crystal	space group	case	method	mean-field Néel temperature by the fit to orders [K]
α-manganese monotelluride	P6_3/mmc, No. 194	transition: Néel	r2SCAN+rVV10 fit to orders, mean field	553